Calculated properties

When a (11-20) film of Ti6GaN (roughly 12 angstroms thick, using the ordered phase's crystallographic axes, outermost titanium atoms replaced by zirconium) is calculated with HSE06 hybrid DFT, the calculated band gap is 0.00 eV.
When a (110) film of YPdNiIn (approximately 9 Å thick, with Sn on the outermost In sites) is calculated with HISS+SOC, the calculated band gap is 0.00 eV.
We ran N12-SX on the (010) surface of In4GaAs3Sb2 (Cm) (4.4 Å film) and found that its calculated band gap is 1.95 eV.
We ran DFT (PBEsol) on Ti substituting for Mn (site 2 of 2) in CrMn3S6 (R-3, #148) (1-in-9 replacement) and found that its substitution energy is -1.93 eV.